DFT results

* Cu (111), bare, reaction HfCp(NMe2)3 → C11H22HfN3* + H* (by C-H scission; HfCp(NMe2)3 = (cyclopentadienyl)tris(dimethylamido)hafnium) at a full inhibitor layer of acetic acid (bound by AcOH → C2H3O2* + ½ H2; 6.7 per nm²), 1.48 nm² of surface per supercell: r2SCAN+rVV10 (remark: the inhibitors move aside, over an unknown barrier) reacting C-H distance at the transition state 1.91 Å, reacting H-Cu distance at the transition state 2.23 Å, reacting C-Cu distance at the transition state 3.62 Å
* Ru (0001), bare, reaction Hf(MeCp)2Me(OMe) → C14H19HfO* + H* (by C-H scission; Hf(MeCp)2Me(OMe) = methoxo(methyl)bis(methylcyclopentadienyl)hafnium) at a full inhibitor layer of aniline (bound by aniline → C6H6N* + ½ H2; 1.9 per nm²), 1.57 nm² of surface per supercell: r2SCAN+rVV10 reacting C-H distance at the transition state 1.49 Å, reacting H-Ru distance at the transition state 1.64 Å, reacting C-Ru distance at the transition state 2.11 Å
* bare W(110), reaction HfCp(NMe2)3 → C11H22HfN3* + H* (by C-H scission; HfCp(NMe2)3 = (cyclopentadienyl)tris(dimethylamido)hafnium) at a full inhibitor layer of ethanol (bound by EtOH → C2H5O* + ½ H2; 6.7 per nm²), less one molecule per cell,, 1.48 nm² cell: r2SCAN+rVV10 (remark: the inhibitors move aside, over an unknown barrier; the reference layer relaxed to a lower form) reacting C-H distance at the transition state 1.76 Å, reacting H-W distance at the transition state 1.86 Å, reacting C-W distance at the transition state 2.78 Å
* bare TiSi2(001) in the C54 phase, reaction Hf(NMe2)4 → C8H23HfN4* + H* (by C-H scission; Hf(NMe2)4 = tetrakis(dimethylamido)hafnium) at a full inhibitor layer of aniline (bound by aniline → C6H6N* + H*; 4.5 per nm²), less one molecule per cell,, 1.57 nm² of surface per supercell: r2SCAN+rVV10 (remark: other bonds change too; the inhibitors move aside, over an unknown barrier; the slab has a lower form) reacting C-H distance at the transition state 1.92 Å, reacting H-Ti distance at the transition state 1.87 Å, reacting C-Si distance at the transition state 3.95 Å
* Co (0001), bare, reaction Hf(NMe2)4 → C8H23HfN4* + H* (by C-H scission; Hf(NMe2)4 = tetrakis(dimethylamido)hafnium) at a full inhibitor layer of ethanol (bound by EtOH → C2H5O* + ½ H2; 5.4 per nm²), less one molecule per cell,, 1.47 nm² of surface per supercell: r2SCAN+rVV10 (remark: the reference layer relaxed to a lower form) reacting C-H distance at the transition state 1.75 Å, reacting H-Co distance at the transition state 2.13 Å, reacting C-Co distance at the transition state 2.37 Å
* bare TiN(100), reaction RuCp2 → C10H9Ru* + H* (by C-H scission, on the surface's metal atoms; RuCp2 = bis(cyclopentadienyl)ruthenium) at a full inhibitor layer of aniline (bound by aniline → C6H6N* + ½ H2; 4.5 per nm²), less one molecule per cell,, 1.78 nm² cell: r2SCAN+rVV10 (remark: an unconfirmed saddle) reacting C-H distance at the transition state 1.50 Å, reacting H-Ti distance at the transition state 2.56 Å, reacting C-Ti distance at the transition state 3.29 Å
* Pt (111), bare, reaction Hf(NMe2)4 → C8H23HfN4* + H* (by C-H scission; Hf(NMe2)4 = tetrakis(dimethylamido)hafnium) at a full inhibitor layer of aniline (bound by aniline → aniline*; 1.8 per nm²), 1.67 nm² of surface per supercell: r2SCAN+rVV10 reacting C-H distance at the transition state 1.64 Å, reacting H-Pt distance at the transition state 1.67 Å, reacting C-Pt distance at the transition state 3.66 Å